First-principles data

ScIn4N5 (scandium indium nitride) in I4/m, tetragonal | r²SCAN | formation energy per atom -0.35 eV/atom
intermetallic Rh3CuAl2 in P4/mmm, tetragonal | r²SCAN | formation energy per atom -0.79 eV/atom
SiC2O4 in C2/c | r2SCAN+rVV10 | formation energy per atom -1.17 eV/atom
intermetallic NbPt2Al in P4/mmm, tetragonal | PBEsol | formation energy per atom -0.83 eV/atom
Sc2InGaN4 (scandium indium gallium nitride) in R3m, rhombohedral | optB88-vdW (remark: doubtful: it includes the strain energy of another functional's geometry) | formation energy per atom -1.05 eV/atom
intermetallic Ca3MgCuAg in I4/mmm, tetragonal | PBEsol | formation energy per atom -0.11 eV/atom
CsRb2BiF6 (cesium rubidium bismuth fluoride) in R3, rhombohedral | PBEsol | formation energy per atom -2.64 eV/atom
CaSc2Te3 (calcium scandium telluride) in P-3m1, trigonal | HSE06 | formation energy per atom -1.43 eV/atom
CsLiCdO2 (cesium lithium cadmium oxide) in C2/m, monoclinic | r²SCAN | formation energy per atom -1.47 eV/atom
CaIn2SiGe in C2/m, monoclinic | r²SCAN | formation energy per atom -0.29 eV/atom
BeZn3S4 (beryllium zinc sulfide) in P-43m, cubic | PBEsol | formation energy per atom -0.88 eV/atom
Ru2SiP in P4/mmm | HSE06 (remark: doubtful: it includes the strain energy of another functional's geometry) | formation energy per atom -0.54 eV/atom
Hf2N in P-3m1 | r²SCAN | formation energy per atom -1.36 eV/atom
ScAlN2 (scandium aluminum nitride) in P4/nmm, tetragonal | LDA | formation energy per atom -1.86 eV/atom
InGa2Al2Sb5 (indium gallium aluminum antimonide) in I-4m2, tetragonal | BLYP+D3(BJ) (remark: doubtful: it includes the strain energy of another functional's geometry) | formation energy per atom -0.15 eV/atom
MgZnS2 (magnesium zinc sulfide) in I-42d, tetragonal | r2SCAN+D3(BJ) | formation energy per atom -1.36 eV/atom
Ba2ScZrO6 in Fm-3m | PBEsol | formation energy per atom -3.13 eV/atom
Al3P2As in C2/m, monoclinic | PBEsol | formation energy per atom -0.25 eV/atom
silver aluminum diselenide in P42/m, tetragonal | MACE-MPA-0 (machine-learned potential) | formation energy per atom -0.59 eV/atom
calcium silicon nitride in Cmce, orthorhombic | MS-PBEl | formation energy per atom -1.13 eV/atom
BaPtNiAs2 (barium platinum nickel arsenide) in I-4m2, tetragonal | r2SCAN+rVV10 | formation energy per atom -0.74 eV/atom
InGaB3N5 in Cm | r²SCAN | formation energy per atom -0.52 eV/atom
Pb3Hf2O7 (lead hafnium oxide) in I4/mmm, tetragonal | WC | formation energy per atom -2.40 eV/atom
VTaGe4 (vanadium tantalum germanide) in C2/m, monoclinic | PET-OMAD-S (machine-learned potential) | formation energy per atom -0.22 eV/atom